DFT results

| compound | symmetry | system | theory | remark | result |
|---|---|---|---|---|---|
| first transition state in the aqueous cleavage of the Zn-O bond of Zn(OH)(H2O)2-OZn(OH)(H2O)2 (a cluster model of an oxide of In, Ga, Zn or Sn, such as IGZO or ITO) by oxalic acid | - | 3 further explicit waters, etchant at 1 mol/L, a path on which the metal first binds the new group; at this point: Zn-O forms | B3LYP-D4/C-PCM | - | imaginary frequency magnitude 62 cm^-1 |
| near-interface V_Al in a pseudomorphic Al₀.₅Ga₀.₅N/GaN(0001) heterostructure | - | d = 1.6 Å from interface 1 into Al₀.₅Ga₀.₅N, the Ga face (0001) of GaN against Al₀.₅Ga₀.₅N, 4-fold N coordination | TASK | one site in one model; the defect moves or rebonds away from this site; the same calculation in HSE06 missed its lab check | +3/0 CTL relative to the GaN VBM 0.15 eV |
| ZrSi₂ (zirconium disilicide) | Cmcm | Ru atom occupying a Zr lattice site (Ru_Zr), chemical potentials bounded by the elemental phases or spontaneous vacancy formation, competing compounds not considered | DFT (r2SCAN) | not checked against measurements | heat of solution of bulk ruthenium at the Zr-rich limit 2.21 eV; heat of solution of bulk ruthenium at the Si-rich limit 0.63 eV |
| quartz (silica) | P3₂21 | complex formed by a Sn atom occupying a Si lattice site and a F interstitial (Sn_Si–Fᵢ), lowest-energy configuration for each charge state | DD-r²SCAN | not checked against measurements | transition level ε(0/-) measured from the VBM 3.33 eV; rate of change with pressure of ET − EV for the (0/-1) level 32 meV/GPa; d[EC − ε(0/-1)]/dP 97 meV/GPa |